cubic NiMgEuH$_4$ [No. 198]; DFT-r2SCAN; field gradient Vzz (Eu): 16.5 ×10²¹ V/m²; field gradient's asymmetry (Eu): 0.00; quadrupole coupling size (Eu): 361 MHz; highest NQR line (Eu): 108 MHz; field gradient Vzz (Mg): 2.52 ×10²¹ V/m²; field gradient's asymmetry (Mg): 0.00
hexagonal Cu$_4$Yb$_2$As$_3$ [No. 189]; DFT-r2SCAN; states at the Fermi level per eV per atom of its element (Yb 5d): 0.16; states at the Fermi level per eV per atom of its element (Yb 4f): 1.19; states at the Fermi level per eV per atom of its element (Cu 3d): 0.094; states at the Fermi level per eV per atom of its element (As 4s): 0.015; states at the Fermi level per eV per atom of its element (As 4p): 0.26
triclinic Na$_3$VS$_3$O$_{12}$ [No. 2]; r2SCAN+U; electrons per atom (filled shells, V 3d): 3.1; band centre from the valence band top (filled shells, V 3d): -2.39 eV; electrons per atom (filled shells, S 3p): 1.2; band centre from the valence band top (filled shells, S 3p): -7.55 eV; electrons per atom (filled shells, O 2p): 4.9; band centre from the valence band top (filled shells, O 2p): -4.29 eV
AgRuSbO6 [C2/c]; DFT-r2SCAN; spin polarisation of current: 54 %
Ru2ZrIn [P4/mmm]; DFT-r2SCAN; resistivity times mean free path along worst axis: 14.5 ×10⁻¹⁶ Ω m²
monoclinic ScFe$_2$Ba$_3$O$_8$ [No. 13]; r2SCAN+U; states at the Fermi level: 0.34 per eV per atom
Eu3As2S8 [R-3c]; DFT-HSE06; theoretical least direct gap: 1.62 eV
NiRhSb6 [C2/m]; r2SCAN+rVV10; volume: 24.5 Å³ per atom
Sc6CSe2 [P21/c]; DFT-r2SCAN; states at the Fermi level: 0.85 per eV per atom
rhombohedral Ca$_2$NaKBr$_6$ [No. 146]; r2SCAN+rVV10 shifted to the HSE06 gap; onset of direct absorption at 1 per μm: 5.88 eV; theoretical onset above band gap: 0.06 eV; onset of direct absorption at 10 per μm: 6.50 eV; direct absorption at 589 nm: 0.00 per μm; efficiency of an ideal solar cell 0.5 μm thick by direct absorption: 0.0 %
monoclinic VTaBa$_2$S$_6$ [No. 12]; DFT-r2SCAN; field gradient Vzz (V): 6.05 ×10²¹ V/m²; field gradient's asymmetry (V): 0.92; quadrupole coupling size (V): 7.61 MHz; highest NQR line (V): 1.48 MHz
trigonal Ba$_2$CN$_2$F$_2$ [No. 164]; DFT-r2SCAN; mean Bader charge (Ba): 1.66 e; mean Bader charge (C): 1.66 e; mean Bader charge (N): -1.63 e; mean Bader charge (F): -0.86 e
monoclinic YCrO$_4$ (yttrium chromate(V)) [No. 14]; r2SCAN+U; energy above hull: 59 meV/atom; density: 4.63 g/cm³
monoclinic SrBaB$_2$O$_5$ [No. 14]; DFT-r2SCAN; mean Bader basin volume (Ba): 25.2 Å³; mean Bader basin volume (Sr): 17.4 Å³; mean Bader basin volume (B): 1.7 Å³; mean Bader basin volume (O): 17.3 Å³
tetragonal Al$_2$Rh$_2$CoFeTi$_2$ [No. 115]; DFT-r2SCAN; bulk modulus: 202 GPa
tetragonal PaMn$_2$AcO$_8$ [No. 82]; DFT-HSE06; sizes of the largest moments within atomic spheres (Mn): 3.24 μB